Computed values

Q: What does r²SCAN give for Ca3RhN3 [P63/m]?
A: The shear modulus G is 40 GPa and the E-modulus is 103 GPa.